DFT results

r2SCAN+rVV10 run on free-standing (010) slab of monoclinic (P21/c) HfO2 with 6 cation layers, with 2 × (O replaced by 2 F) on each face per 26 Å² cell (remark: not checked against measurements) finished: surface energy (mean of both faces, relative to the crystal and free HF and H2O at 0 K) = -1.05 J/m², energy relative to the bulk monoclinic (P21/c) phase and free HF and H2O at 0 K = -288.9 meV per cation, energy change from the bare film (per O replaced by 2 F, taking up HF and giving off H2O, negative if favorable) = -2.343 eV, magnitude of the difference between its faces' vacuum levels = 0.00 eV, change in ionisation energy from the bare film (from the bulk band edge, mean of both faces) = 0.82 eV
HSE06 on r2SCAN+rVV10 geometries run on slab model of the orthorhombic Pbcn ZrO2 (101) surface (free-standing, 7 cation layers), indexed on a 5.0 × 5.6 × 5.2 Å cell, bare (remark: not checked against measurements; the Pbcn crystal isn't quite a minimum) finished: surface energy (mean of both faces) = 1.46 J/m², energy relative to the bulk monoclinic (P21/c) phase = 641.4 meV per cation, magnitude of the difference between its faces' vacuum levels = 0.66 eV
PBEsol on r2SCAN+rVV10 geometries run on T-phase (P42/nmc) Hf0.5Zr0.5O2 (112) film with 8 layers of metal ions and vacuum on both sides, indexed on a 3.6 × 3.6 × 5.2 Å cell, Hf and Zr in alternate planes, with 4 H2O taken up on each face per 37 Å² cell (remark: the same calculation in r2SCAN+rVV10 missed its lab check; it may have no barrier to the lower form; only metastable) finished: surface energy (mean of both faces, relative to the crystal and free H2O at 0 K) = -0.66 J/m²